First-principles data

- As2 S1 Sc6 [C2/m]: r2SCAN unit cell dimension a 11.30 Å, lattice parameter b 3.748 Å, lattice constant c 8.650 Å, D_calc 4.094 g/cm^3, mean nearest-neighbour distance 2.637 Å, interaxial angle β in the conventional cell 90.29 deg
- GeSi4C2 [Cm], neutral Si vacancy (site 1 of 8), 42-atom cell: r2SCAN maximum atomic displacement in the host lattice 0.427 Å
- Sc2Se3 (scandium sesquiselenide) [R-3m], 2D form, N = 3 layers: HSE06+D3 mean nearest-neighbour distance 2.646 Å, thickness t measured between outermost atomic centres 25.33 Å, average spacing between adjacent layers 9.548 Å
- Cl1 Er1 S1 [Pmmn]: HSE06+D3(BJ) largest local magnetic moment (spin contribution) 2.957 μB
- CdCl2 (cadmium dichloride), neutral Cd vacancy (VCd) in a sheet, calculated in a cell of 36 atoms: r2SCAN thickness t measured between outermost atomic centres 2.930 Å, mean outward displacement of first-shell atoms from the defect site 0.033 Å, maximum atomic displacement in the host lattice 0.057 Å
- P1 Sb3 Te4 Y8 [R-3m], substitutional Bi impurity at the Sb site (BiSb), site fraction 1/6: BEEF-vdW (remark: doubtful: it includes the strain energy of another functional's geometry) substitution energy 0.73 eV
- S8 Sn1 Zr4 [R-3m], substitutional Bi impurity at the Zr site (BiZr) (site 1 of 2), site fraction 1/8: r2SCAN+SOC electronic density of states near the Fermi level (within about 0.4 eV) 0.405 states/eV per atom
- BaTiO3 [Amm2], neutral Ba vacancy, 30-atom cell: r2SCAN mean outward displacement of first-shell atoms from the defect site 0.037 Å, maximum atomic displacement in the host lattice 0.098 Å
- Ca2WO3F4 [Cc]: PBEsol (remark: doubtful) electron band mass 2.32 mₑ
- Mg2Nb2O7 [P-1], neutral O vacancy (site 5 of 7), 44-atom cell, from the pure elements: optB88-vdW (remark: doubtful: it includes the strain energy of another functional's geometry) E_f 5.92 eV
- Ga2 N8 Sc5 Y1 [Cm], neutral Ga vacancy (VGa) (5-fold site), 48-site supercell, all Δμ = 0 relative to the elemental phases: r2SCAN E_f 5.33 eV
- monoclinic zirconium(IV) oxide, (001) slab, film thickness 10.4 Å: PBEsol CBM depth below vacuum 3.53 eV [observed: ZrO2 (phase not stated): electron affinity = 2.5 eV]
- Bi1 Pd9 V2 [P4/mmm], neutral Bi on the vanadium site (Bi_V), 24-site supercell, all Δμ = 0 relative to the elemental phases: SevenNet-l3i5 (machine-learned potential) E_f 0.43 eV
- Au2 Bi1 Sn1 [Pmmn], (100) slab, film thickness 6.6 Å: HISS+SOC electronic density of states near the Fermi level (within about 0.2 eV) 0.499 states/eV per atom
- In1 Sc1 Se3 Zn1 [Cmcm], (110) slab, film thickness 11.2 Å: PET-OMat-S (machine-learned potential) surface energy per unit area 0.33 J/m2
- full-Heusler Co2FeAl, substitutional Ti impurity at the Al site (TiAl), site fraction 1/8: PBEsol+DMFT maximum PM-phase persistent d-shell moment 2.589 μB, highest instantaneous on-site magnetic moment of the d electrons 2.787 μB